Computed values

Calculations on SnS-type Janus monolayer SnSiSe$_{2}$ having Si–Se atoms on the top face and Sn–Se atoms on the bottom face (in a form that is relaxed from a start with the two planes slid opposite ways, and the metals close together between the chalcogens, on the polar form's lattice) with DFT (PBEsol) (remark: not checked against measurements; the gap closes away from the polar form, so it's sensitive to the k-mesh) yield an energy relative to the polar form of -261.42 meV per 4-atom cell.
With r2SCAN+rVV10, we obtain for single-layer SnS with the SnS structure (at -4% biaxial strain, in a form that is relaxed from a start with the two planes slid opposite ways, and the metals close together between the chalcogens, on the polar form's lattice) (remark: not checked against measurements) an energy relative to the polar form of 518.54 meV per 4-atom cell.
With DFT (r2SCAN), we obtain for single layer Pb$_{2}$SeTe of SnS type (upper: Pb and Se, lower: Pb and Te) (in a form with no polar shift, on its own relaxed lattice) (remark: not checked against measurements) an energy relative to the polar form of 15.33 meV per 4-atom cell.
With DFT (r2SCAN), we obtain for SnS-type Janus monolayer SiGeSe$_{2}$ having Si–Se atoms on the top face and Ge–Se atoms on the bottom face (in a form with no polar shift, on the polar form's lattice) (remark: not checked against measurements; the gap closes away from the polar form, so it's sensitive to the k-mesh) an energy relative to the polar form of 1041.93 meV per 4-atom cell.
Calculations on an SnS-type monolayer of Sn2SSe (Sn and S above, Sn and Se below) (in a form with the polar displacement along the diagonal, on its own relaxed lattice) with DFT (PBEsol) (remark: not checked against measurements) yield an energy relative to the polar form of 3.04 meV per 4-atom cell.
Calculations on SnS-type Janus monolayer PbSnSe$_{2}$ having Sn–Se atoms on the top face and Pb–Se atoms on the bottom face (in a form with no polar shift, on its own relaxed lattice) with r2SCAN+rVV10 (remark: not checked against measurements) yield an energy relative to the polar form of 14.23 meV per 4-atom cell.
Calculations on single layer Sn$_{2}$SeTe of SnS type (upper: Sn and Se, lower: Sn and Te) (in a form that is relaxed from a start with the two planes slid opposite ways, and the metals close together between the chalcogens, on the polar form's lattice) with DFT (PBEsol) (remark: not checked against measurements) yield an energy relative to the polar form of 187.91 meV per 4-atom cell.
Calculations on single layer Sn$_{2}$STe of SnS type (upper: Sn and S, lower: Sn and Te) (in a form with no polar shift, on its own relaxed lattice) with DFT-LDA (remark: not checked against measurements; the gap closes away from the polar form, so it's sensitive to the k-mesh) yield an energy relative to the polar form of 58.05 meV per 4-atom cell.